Computed values

Crystal	Symmetry	Functional	Result
monoclinic Y$_{5}$As$_{4}$Te	No. 12	r2SCAN+rVV10	cell volume per atom 25.3 Å³ per atom
rhombohedral BeRb$_{2}$Cs$_{2}$Sb$_{2}$	No. 166	r2SCAN+rVV10	average Bader volume of Cs 42.5 Å3; average Bader volume of Rb 34.9 Å3; average Bader volume of Be 6.0 Å3; average Bader volume of Sb 72.3 Å3
monoclinic C$_{10}$H$_{8}$N$_{2}$O$_{4}$	No. 4	r2SCAN+rVV10	convex hull distance ΔE$_{hull}$ 338 meV/atom; atomization energy per atom 5.10 eV atom⁻¹; ρ$_{calc}$ 1.64 g/cm^3
triclinic AuHgO$_{2}$	No. 2	HSE06	calculated min. direct gap 1.79 eV; calculated E$_{g}$ (with SOC) 1.33 eV; calculated lowest direct bandgap including spin-orbit interaction 1.77 eV
Na6PdCl8	Fm-3m	r2SCAN	net magnetic moment μ 0.00 μ_B/atom
monoclinic PaTl$_{2}$LiS$_{4}$	No. 10	r2SCAN+rVV10	pressure coefficient of the band gap dE_g/dP -34.6 meV/GPa; calculated bandgap volume deformation potential α$_{V}$ 1.43 eV; calculated dE_g^dir/d ln V 0.88 eV; bulk modulus under hydrostatic loading 41.4 GPa
La3Zn2Ge	P-3m1	r2SCAN	real permittivity ε′ at 633 nm -6.2; Im(ε) at 633 nm 23
tetragonal Ga$_{10}$CoLa$_{2}$	No. 139	r2SCAN	maximum ρλ over the transport axes 42.3 ×10⁻¹⁶ Ω m²
Li3Tl3CrBr8	C2/m	r2SCAN+U+rVV10	m$_{e}$* along b 1.5 m_e; electron m* (∥ c) 2.3 m_e; electron effective mass perpendicular to the bc plane 22 m_e
monoclinic Bi$_{2}$Ga$_{2}$In$_{3}$	No. 12	r2SCAN+rVV10	In 5s orbital occupancy per atom 1.4; occupied In 5s band centre relative to E$_{F}$ -4.71 eV; In 5p orbital occupancy per atom 1.5; Ga 4s orbital occupancy per atom 1.2; occupied Ga 4s band centre relative to E$_{F}$ -6.14 eV; Ga 4p orbital occupancy per atom 2.0
monoclinic CuAgSe$_{2}$	No. 12	r2SCAN	C$_{11}$ 39.8 GPa; C$_{12}$ 21.1 GPa; C$_{13}$ 27.8 GPa; C$_{22}$ 120 GPa; C$_{23}$ 38.0 GPa; C$_{33}$ 66.5 GPa
monoclinic Cu$_{2}$YTe$_{3}$	No. 12	HSE06	calculated energy gap 0.00 eV